Computed values

Compound & Case & Functional & Result \\
\hline
the reactant complex of the gas-phase protolysis MoCp2Cl2 + N2H4 → Mo(NH2NH)Cp2Cl + HCl & singlet & ωB97X-D3(BJ) & length of the Mo–Cl bond that is cleaved in the reaction 2.45 Å; Mo–Cl Mayer BO (bond cleaved in the reaction) 0.84; length of the H–N bond that is cleaved in the reaction 1.02 Å; H–N Mayer BO (bond cleaved in the reaction) 0.96; Mo–N distance (bond formed in the reaction) 4.11 Å; Mayer bond index of the Mo-N bond that the reaction creates 0.00 \\
the reactant complex of the gas-phase protolysis MoO(CH3O)3Cl + CH3OH → MoO(CH3O)4 + HCl & singlet & ωB97X-D3(BJ) & length of the Mo–Cl bond that is cleaved in the reaction 2.42 Å; Mo–Cl Mayer BO (bond cleaved in the reaction) 0.87; length of the H–O bond that is cleaved in the reaction 0.97 Å; H–O Mayer BO (bond cleaved in the reaction) 0.93; Mo–O distance (bond formed in the reaction) 2.44 Å; Mayer bond index of the Mo-O bond that the reaction creates 0.27 \\